Within PET-OMAD-S+D3(BJ) (machine-learned potential), NaPt2S3 in R-3m is found to have a formation energy of -0.68 eV/atom.
Cd2HgZn3Se6 in P3m1 was studied in PET-OMat-S (machine-learned potential), where its formation energy equals -0.57 eV/atom.
ordered Sc₀.₅Ga₀.₅N in P2/m was studied in HSE06, where its formation energy equals -1.05 eV/atom.
Within MACE-MPA-0 (machine-learned potential), Ga₃InSbAs₃ in Pm is found to have a formation energy of -0.26 eV/atom.